Computed values

| formula | space group | functional | magnetic moment at the Ba site [μB] | magnetic moment at the La site [μB] |
|---|---|---|---|---|
| BaCa2La | R3m, No. 160 | r2SCAN | 0.26 | 0.13 |